Rh5Ge3 (No. 55) by r2SCAN => bulk resistivity times mean free path along the axis where the product is largest 29.4 ×10⁻¹⁶ Ω m²
C9H9ClCuN5 (No. 2) by r2SCAN+rVV10 => 24 component of the elastic stiffness tensor in Voigt notation -19.7 GPa, 25 component of the elastic stiffness tensor in Voigt notation 6.0 GPa, 26 component of the elastic stiffness tensor in Voigt notation -3.6 GPa, 34 component of the elastic stiffness tensor in Voigt notation -38.7 GPa, 35 component of the elastic stiffness tensor in Voigt notation 8.3 GPa, 36 component of the elastic stiffness tensor in Voigt notation -5.1 GPa
Sc2PdSe (Cmcm) by r2SCAN => volume-specific absorption cross-section σ_abs/V of a small sphere in H₂O (400–700 nm) 18 μm²/μm³, volume-specific absorption cross-section σ_abs/V of a small sphere in H₂O (700–1350 nm) 10 μm²/μm³
GaCu3BaS4 (No. 154) by r2SCAN shifted to the HSE06 gap => refractive index in the long-wavelength limit 2.56, ε∞ 6.53, n(589 nm) 2.77, long-wavelength birefringence 0.042, Δn at 589 nm 0.057, direct absorption onset at α = 1 μm⁻¹ 2.41 eV